Computed values

DFT-HSE06 gives a manganese dopant on a magnesium site in rock-salt MgO (charge +1, spin 2, about D4h symmetry, nucleus: O with 1 Mn at 1.98 Å and 5 Mg at 2.12 to 2.26 Å, 1.98 Å from the atom with the most spin, mean of 4 alike) a smallest-magnitude principal value of the ¹⁷O hyperfine tensor of 1.47 MHz, a ¹⁷O A-tensor eigenvalue of intermediate magnitude of -2.81 MHz, a ¹⁷O principal hyperfine coupling constant (largest in magnitude) of -3.37 MHz and a core-polarization contribution to the ¹⁷O isotropic hyperfine coupling constant of 0.03 MHz.